## Hf2Ga3 (Cmcm, No. 63), uniaxial [010] strain of +0.75%
PBEsol results
remark: doubtful
E(ε) − E(0): 0.473 meV per atom

## Ti2NbWC3 (Cm, No. 8), biaxial ε∥ = +1.2%, (001) plane
PBEsol results
E(ε) − E(0): 4.513 meV per atom
⟨σ∥⟩ (tension positive): 5.290 GPa

## Nb8Au (I4/mmm, No. 139), biaxial ε∥ = -1%, (001) plane
GFN1-xTB (tight binding) results
E(ε) − E(0): 0.917 meV per atom
⟨σ∥⟩ (tension positive): -0.944 GPa

## RhLi7 (Fm-3m, No. 225), [001], [110] shear strain component = +1.12%
PET-MAD-S 1.6 (machine-learned potential) results
E(ε) − E(0): 0.076 meV per atom
shear stress σs: 0.152 GPa

## stannite Cu2CdSnSe4 (I-42m), -3% uniaxial strain along [100]
LDA results
E(ε) − E(0): 2.351 meV per atom
σ (uniaxial, tension positive): -1.052 GPa

## Co8NiAg (P3m1), +3% biaxial strain in the (11-20) plane
SevenNet-0 (machine-learned potential) results
E(ε) − E(0): 16.65 meV per atom
⟨σ∥⟩ (tension positive): 7.437 GPa

## Sr3Ga2Cu2O5Se2 (I4/mmm, No. 139), uniaxial [100] strain of +1%
BEEF-vdW results
E(ε) − E(0): 0.324 meV per atom
σ (uniaxial, tension positive): 0.743 GPa

## zircon-type ScVO4 (I41/amd), -1.5% biaxial strain in the (110) plane
PBEsol results
E(ε) − E(0): 3.759 meV per atom
⟨σ∥⟩ (tension positive): -3.376 GPa

## MgCd3Zn2Se6 (Cm, No. 8), biaxial ε∥ = -0.5%, (001) plane
PET-OMat-S (machine-learned potential) results
E(ε) − E(0): 0.307 meV per atom
⟨σ∥⟩ (tension positive): -0.355 GPa

## In2Ga3Al3As8 (P3m1), -2.4% biaxial strain in the (10-10) plane, other dimensions held
r2SCAN results
remark: doubtful: two programs disagree under PBEsol
E(ε) − E(0): 15.94 meV per atom

## beta-molybdenum disilicide (P6_222, No. 180), biaxial ε∥ = +1.6%, (10-10) plane
PET-OMat-S+D3(BJ) (machine-learned potential) results
E(ε) − E(0): 10.14 meV per atom
⟨σ∥⟩ (tension positive): 7.457 GPa

## NbRu3 (I4/mmm, No. 139), uniaxial [001] strain of -2.4%
SevenNet-l3i5 (machine-learned potential) results
E(ε) − E(0): 1.493 meV per atom
σ (uniaxial, tension positive): -1.220 GPa